{"compound": "Ca1 Cs2 H4", "space_group": "I4/mmm, No. 139", "system": "(001) slab", "method": "r2SCAN+rVV10", "surface energy γ [J/m^2]": 0.17}
{"compound": "Cu1 Mg2 Sc1 Te4", "space_group": "I4̄, No. 82", "system": "(101) slab", "method": "r2SCAN+rVV10", "remark": "may be polar", "surface energy γ [J/m^2]": 0.58}
{"compound": "LiCuGaAlS4", "space_group": "P2221", "system": "(120) surface", "method": "r2SCAN+rVV10", "surface energy γ [J/m^2]": 0.79}
{"compound": "Y7Pd3", "space_group": "P63mc", "system": "(0001) surface", "method": "r2SCAN", "surface energy γ [J/m^2]": 1.14}
{"compound": "Be12 Cu8 Sc4 Zn3 Zr2", "space_group": "C2/m, No. 12", "system": "(101̄) slab", "method": "r2SCAN", "surface energy γ [J/m^2]": 1.90}
{"compound": "NiPd3Cu2In2", "space_group": "Fmmm", "system": "(010) surface, no spin", "method": "r2SCAN", "surface energy γ [J/m^2]": 1.45}
{"compound": "fluorite-type barium fluoride", "system": "(111) slab", "method": "r2SCAN+rVV10", "surface energy γ [J/m^2]": 0.43, "experiment": "surface energy = 0.28 J/m² (single crystal, (111) face, low temperature, cleavage)"}
{"compound": "MgScHfN3", "space_group": "C2/m", "system": "(131) surface", "method": "r2SCAN", "surface energy γ [J/m^2]": 1.36}